Simulation summary

Calculations on rhombohedral SrMgSeTe (R3m, No. 160) with WC yield a calculated minimum direct band gap of 1.698 eV.